Simulation summary

Compound  Space group  Method  Result
AlGaIr4Si2Sr4  I4mm, tetragonal  DFT (PBEsol)  atomic volume 22.7 Å³/atom
AgCu3Rh2  P4/mmm, tetragonal  AM05  enthalpy of formation 0.14 eV per atom